| Crystal | Symmetry | Theory | Magnetic moment per atom [Bohr magnetons per atom] |
|---|---|---|---|
| AsSZr | Immm | r²SCAN | 0.0 |